21R-ZnS: calculated and measured properties

Lattice constant a. In the lab it is 3.82 Å (21R, hexagonal axes). Calculations give 3.848 Å with GGA-PBE.

Lattice constant c. Measurements give 65.52 Å (21R). Calculations give 66.14 Å with GGA-PBE.